Formula  System  Theory  Remark  Result
yttrium-doped ZrO2 in the polar Pca2_1 phase, Y on 6.25% of cation sites with compensating V_O on 1.56% of O sites  σ = 0, Zr30Y2O63 SQS (one configuration), homogeneous P reversal through P4_2/nmc  DFT (r2SCAN)  not checked against measurements  activation barrier for ferroelectric switching 30.8 meV per formula unit; energy of the switched state relative to the initial state, with the dopant sites unchanged 14.0 meV per formula unit
calcium-doped Hf0.5Zr0.5O2 in the polar Pca2_1 phase, Ca on 3.12% of cation sites with compensating V_O on 1.56% of O sites  zero pressure, single Zr16Hf15CaO63 SQS realization, lowest switching path found with all atoms free to move independently, 32 f.u.  DFT (r2SCAN)  not checked against measurements  activation barrier for ferroelectric switching 43.4 meV per formula unit